Ge5 S2 Se2 Te1 in #12
functional: PBEsol
energy of formation: -0.19 eV per atom

Al1 S2 Sc4 Se1 in #10
functional: SevenNet-l3i5 (machine-learned potential)
energy of formation: -1.37 eV per atom

ordered Ba₀.₂₅Ca₀.₇₅S in #65
functional: PBEsol
energy of formation: -2.14 eV per atom

Ga2 Ir1 Ni3 Re2 in #115
functional: SevenNet-l3i5 (machine-learned potential)
remark: doubtful: it relaxed to a cell whose proportions differ from the given one's by over 8%
energy of formation: -0.05 eV per atom

Ge2 Se2 Sn1 Te2 in #12
functional: LDA
remark: doubtful: it includes the strain energy of another functional's geometry
energy of formation: -0.04 eV per atom

Au1 F4 K1 in #123
functional: r2SCAN
energy of formation: -1.72 eV per atom

Hf2 Se6 Sn1 in #12
functional: rev-vdW-DF2
energy of formation: -0.97 eV per atom

Bi2 O6 Zn1 in #12
functional: PBEsol
energy of formation: -0.85 eV per atom

RbLiHfF6 in P312
functional: r2SCAN
energy of formation: -3.74 eV per atom

Ga3 Ir1 Nb2 in #166
functional: PET-OMat-S (machine-learned potential)
energy of formation: -0.36 eV per atom

ordered AlAs₀.₅Sb₀.₅ in #160
functional: SevenNet-l3i5 (machine-learned potential)
energy of formation: -0.31 eV per atom

Cs6 Nb1 Ta1 Te8 in #215
functional: PBEsol
energy of formation: -0.76 eV per atom

Mg2 Se5 Sn1 Zn2 in #107
functional: PBEsol
energy of formation: -0.71 eV per atom

B4 U1 W1 in #65
functional: HSE06
remark: doubtful: it includes the strain energy of another functional's geometry
energy of formation: -0.63 eV per atom

Te1 Zr2 in #63
functional: PBEsol
energy of formation: -0.58 eV per atom

Cu2 Si2 Zn1 in #12
functional: revTPSS
remark: doubtful: it includes the strain energy of another functional's geometry
energy of formation: 0.08 eV per atom

SnMo3S7Te in P3m1
functional: rev-vdW-DF2
energy of formation: -0.65 eV per atom

As1 B4 P3 in #160
functional: PET-OMat-S+D3(BJ) (machine-learned potential)
energy of formation: -0.33 eV per atom

V3WSi2C6 in P3m1
functional: LDA
remark: doubtful: it includes the strain energy of another functional's geometry
energy of formation: 0.22 eV per atom

Hg1 Se1 Te1 Zn1 in #1, P1 ordering, 58% unlike pairs
functional: r2SCAN
energy of formation: -0.44 eV per atom

Al4 Co1 Ir1 Ni2 in #69
functional: rMS-RPBEl
remark: doubtful: it includes the strain energy of another functional's geometry
energy of formation: -0.72 eV per atom

Hf2Pd2GaBi in P-4m2
functional: r2SCAN
energy of formation: -0.60 eV per atom

Pt4NiCd in P4/mmm
functional: HSE06
remark: doubtful: it includes the strain energy of another functional's geometry
energy of formation: -0.28 eV per atom

Ag2 Al2 Ni1 Ru3 in #123
functional: PET-OMat-S (machine-learned potential)
energy of formation: 0.07 eV per atom